First-principles data

Q: What does rev-vdW-DF2 give for CF adsorbed on Ru(0001) precovered with 5.9 N per nm² (1.02 nm² cell)?
A: The shortest bond from adsorbate C to surface Ru is 2.01 Å and the C-F bond length within the adsorbate is 1.32 Å.